SrCaAuP (F-43m); DFT-PBEsol; bulk modulus: 55 GPa